Computed values

| Formula | Case | Functional | Remark | Total electron impact ionisation cross-section at 100 eV [Å²] | Total electron impact ionisation cross-section at 200 eV [Å²] | Total electron impact ionisation cross-section at 500 eV [Å²] | Total electron impact ionisation cross-section at 1000 eV [Å²] |
|---|---|---|---|---|---|---|---|
| gaseous ZrCl4(AsH3) | name: (arsine)tetrachlorozirconium | binary-encounter-Bethe (BEB) theory on G0W0 levels//ωB97X-D3(BJ) | not checked against measurements | 21.9 | 16.8 | 9.52 | 5.69 |
| gaseous InMeBr2 | name: dibromo(methyl)indium | binary-encounter-Bethe (BEB) theory on G0W0 levels//ωB97X-D3(BJ) | not checked against measurements | 15.0 | 11.7 | 6.83 | 4.15 |
| gaseous HfCl4(SMe2) | name: tetrachloro(dimethyl sulfide)hafnium | binary-encounter-Bethe (BEB) theory on G0W0 levels//ωB97X-D3(BJ) | not checked against measurements | 26.5 | 20.4 | 11.7 | 7.00 |
| gaseous BH(OMe)2 | name: dimethoxyborane | binary-encounter-Bethe (BEB) theory on G0W0 levels//ωB97X-D3(BJ) | not checked against measurements | 11.2 | 9.23 | 5.57 | 3.42 |
| gaseous GeCl3(hfac) | name: trichloro(hexafluoroacetylacetonato)germane | binary-encounter-Bethe (BEB) theory on G0W0 levels//ωB97X-D3(BJ) | not checked against measurements | 29.3 | 25.0 | 15.6 | 9.72 |
| gaseous NbCl5(CO) | name: carbonylpentachloroniobium | binary-encounter-Bethe (BEB) theory on G0W0 levels//ωB97X-D3(BJ) | not checked against measurements | 23.4 | 18.3 | 10.6 | 6.41 |
| gaseous LuBr3 | name: lutetium tribromide | binary-encounter-Bethe (BEB) theory on G0W0 levels//ωB97X-D3(BJ) | not checked against measurements | 15.8 | 12.3 | 7.41 | 4.70 |
| gaseous Si(GeH3)F3 | name: trifluoro(germyl)silane | binary-encounter-Bethe (BEB) theory on G0W0 levels//ωB97X-D3(BJ) | not checked against measurements | 9.80 | 8.26 | 5.13 | 3.19 |